r2SCAN+rVV10 predicts that the reaction Si-CH3 + NH3 → Si-NH2 + CH4 of one molecule with one Si-CH3 bond in porous organosilicate glass (SiCOH) with two methyl groups to three Si (modelled as Si27C18O45H54) (at one 1.84 Å bond picked as typical, with the attacked Si bonded to 3 O and 1 C, and the leaving C to 3 H and 1 Si at angles of 109°, 111° and 112° to the bond, before the molecule comes) (remark: the glass is a bond-switching model) has an atoms-in-molecules (AIM) charge on the Si undergoing attack of 3.15 e and a partial charge (Bader) on the leaving C of -0.76 e.
r2SCAN+rVV10 gives the reaction Si-CH3 + H2O → Si-OH + CH4 of one molecule with one Si-CH3 bond in amorphous SiCN:H with a hydrogen content of 39 at.% (simulation cell Si36N22C28H54) (in the TS for one 1.87 Å bond picked for low TS energy, with 2 N and 2 C on the attacked Si and 3 H and 1 Si on the leaving C, whose other bonds make 109°, 110° and 114° with the reacting bond) (remark: the glass is a bond-switching model) an atoms-in-molecules (AIM) charge on the Si undergoing attack of 2.89 e, a partial charge (Bader) on the leaving C of -0.60 e, an atoms-in-molecules (AIM) net charge of the molecule's oxygen of -1.36 e and an AIM charge on the hydrogen atom being transferred of 0.60 e.
r2SCAN+rVV10 gives the reaction Si-Si + H2 → Si-H + H-Si of one molecule with one Si-Si bond in hydrogenated amorphous silicon-carbon alloy (a-SiC:H) with 42 at.% H (model composition Si40C44H60) (at one 2.29 Å bond picked for a low transition state, with the attacked Si bonded to 2 C and 2 Si, and the leaving Si to 1 H, 2 C and 1 Si at angles of 94°, 107° and 116° to the bond, at the transition state) (remark: the glass is a bond-switching model; other bonds change too) an atoms-in-molecules (AIM) charge on the Si undergoing attack of 1.44 e, a partial charge (Bader) on the leaving Si of 2.19 e, a Bader charge of the molecule-derived attacking H of -0.16 e and an AIM charge on the hydrogen atom being transferred of -0.39 e.